First-principles data

Within optB88-vdW//rev-vdW-DF2, the reaction Al(CH3CH(CH2)CH3)2(iPr-amd)* → Al(CH3CH(CH2)CH3)(iPr-amd)* + CH3CH(CH2)CH3* on Al/Co-terminated CoAl(110) (iPr-amd: N,N'-diisopropylacetamidinate) (remark: this method puts whole depositions too far uphill) is found to have a reaction energy relative to isolated adsorbed species, without coadsorbate interactions of -1.06 eV.
Within rev-vdW-DF2, bond scission in SiH$_3$Cl* yielding SiH$_2$Cl* + H* on hexagonal MoSi$_2$(10$\bar{1}$1) terminated by Si atoms (remark: not checked against measurements; a pose with a barely broken bond is lower) is found to have a reaction energy relative to isolated adsorbed species, without coadsorbate interactions of -0.93 eV.
Within optB88-vdW//rev-vdW-DF2, the dissociation of Si(CH$_3$)(OC(CH$_3$)(CHC(CH$_3$)(O)))* into SiOC(CH$_3$)(CHC(CH$_3$)(O))* and CH$_3$* on the Ru(0001) surface (remark: not checked against measurements) is found to have a reaction energy relative to isolated adsorbed species, without coadsorbate interactions of 0.49 eV.
the elementary step CCN* + * → C2* + N* on θ-CuAl$_2$(001) with Al termination was studied in optB88-vdW//rev-vdW-DF2 (remark: not checked against measurements), where its reaction energy relative to isolated adsorbed species, without coadsorbate interactions equals -0.25 eV.
the reaction (CH$_3$)$_3$CN* + O* → CH$_3$C(CH$_2$)(CH$_3$)N* + OH* on the W(110) surface was studied in optB88-vdW//rev-vdW-DF2 (remark: not checked against measurements), where its reaction energy relative to isolated adsorbed species, without coadsorbate interactions equals 1.09 eV.
The reaction BuPO3H2 → O2P(OH)Bu* + H* (by O-H scission; BuPO3H2 = butylphosphonic acid) on amorphous Ta$_2$O$_5$ with 4.7 OH/nm² (lateral cell area: 1.27 nm²) was studied in rev-vdW-DF2//r2SCAN+rVV10 (remark: not checked against measurements; one patch of a glass that a learned potential made; the slab has a lower form), where its reaction energy to the adsorbed products, relative to the separated reactants equals -1.76 eV.
Within r2SCAN+rVV10//rev-vdW-DF2, the reaction Mo((CH3)3CN)2(CH3NCH2)(N(CH3)2)* → Mo((CH3)3CN)2(N(CH3)2)* + CH3NCH2* on Mo(111) (remark: this method puts whole depositions too far uphill) is found to have a reaction energy relative to isolated adsorbed species, without coadsorbate interactions of -1.22 eV.
The reaction CH3* + H* → CH4(g) (recombinative desorption) at two neighbouring rebonded atoms at a step's foot (Si-CH3 and Si-H) on Si(001)-(2×1) with SB steps having rebonded edges and Cl passivation away from the reaction site (4.73 nm² slab cell) was studied in HSE06-D3(BJ)//r2SCAN+rVV10 (remark: not checked against measurements; a state with two lone dangling bonds may have a lower, spin-polarized form), where its reaction energy to the separated products equals 2.22 eV, its reaction energy to the adsorbed products, before desorption equals 2.05 eV and its desorption energy E$_{des}$ (gaseous product) equals 0.17 eV.
Within r2SCAN+rVV10, the reaction O-H* + MoO2Br2 → O-MoO2Br* + HBr at a full inhibitor layer of bis(dimethylamino)dimethylsilane (bound by SiMe2(NMe2)2 + H* → SiC4H12N* + C2H7N; 2.1 per nm²), less one molecule per cell, on amorphous SiO$_2$ with 4.1 OH/nm² (lateral cell area: 1.45 nm²) (remark: not checked against measurements; one patch of a glass that a learned potential made; the reference layer relaxed to a lower form; the slab has a lower form) is found to have a reaction energy to the adsorbed products, relative to the separated reactants of -0.24 eV and an energy of the separated products relative to the separated reactants of -0.14 eV.
The reaction MoCl5 → MoCl4* + Cl* at a full inhibitor layer of benzotriazole (bound by benzotriazole → C6H4N3* + ½ H2; 5.0 per nm²), less one molecule per cell, on pristine TiN(100) (lateral cell area: 1.78 nm²) was studied in rev-vdW-DF2//r2SCAN+rVV10 (remark: not checked against measurements), where its reaction energy to the adsorbed products, relative to the separated reactants equals -0.74 eV.
Within RPBE//r2SCAN+rVV10, the reaction Cl* + H* → HCl(g) (recombinative desorption) at two top atoms that surface each other across a trough (Ga-Cl and N-H) on otherwise clean GaN(10-10) (1.32 nm² cell) (remark: not checked against measurements) is found to have a reaction energy to the separated products of 2.23 eV.
The reaction Si-O + NH3 → Si-NH2 + H-O of one molecule with one Si-O bond in fluorosilicate glass (SiOF) with 7% F (modelled as Si36F8O68) (at one 1.63 Å bond picked for a low transition state and for a low product, with the attacked Si bonded to 4 O, and the leaving O to 2 Si at an angle of 123° to the bond) was studied in rev-vdW-DF2 on r2SCAN+rVV10 geometries (remark: the same calculation in r2SCAN+rVV10 missed its lab check on reaction energies; the glass is a bond-switching model), where its E(product) − E(empty glass) − E(free molecule) equals -0.09 eV.
HF(ads) → F(ads) + H(ads) on Rh(111) with 13.9 F atoms per nm² preadsorbed (simulation cell of 1.01 nm² in the surface plane) was studied in RPBE//rev-vdW-DF2 (remark: not checked against measurements; an adsorbed state may be short-lived; an adsorbed atom has sunk below the surface; the products may have a lower form, or attract), where its reaction energy relative to isolated adsorbed species, without coadsorbate interactions equals 2.38 eV.
Within HSE06-D3(BJ)//r2SCAN+rVV10, the reaction HCOOH → O2CH* + H* (by O-H scission) on amorphous Al$_2$O$_3$ with 7.2 OH/nm² (lateral cell area: 1.11 nm²) (remark: not checked against measurements; one patch of a glass that a learned potential made; the slab has a lower form) is found to have a reaction energy to the adsorbed products relative to the separated reactants (annealed surface) of -1.42 eV.
Within RPBE//rev-vdW-DF2, TiI4* → TiI3* + I* on the Al-terminated Al3Ti(110) surface (remark: this method puts whole depositions too far uphill) is found to have a reaction energy relative to isolated adsorbed species, without coadsorbate interactions of -0.22 eV.
Within r2SCAN+rVV10, the reaction O-H* + SiH3Me → O-SiH2Me* + H2 (SiH3Me = methylsilane) on amorphous HfO$_2$ with 6.7 OH/nm² (lateral cell area: 1.19 nm²) (remark: not checked against measurements; one patch of a glass that a learned potential made; other bonds change too) is found to have a reaction energy to the adsorbed products, relative to the separated reactants of -0.82 eV, an energy of the separated products relative to the separated reactants of -0.74 eV and a desorption energy E$_{des}$ of the gas-phase product of 0.08 eV.